Computed values

| Crystal | Functional | Remark | ΔH_r(T = 298 K) [kJ/mol] | ΔS_rxn (298 K, 1 bar) [J/(mol K)] |
|---|---|---|---|---|
| gas-phase reaction H2O2 → 2 OH | PBE0-D3(BJ) | not checked against measurements | 197.7 | 135 |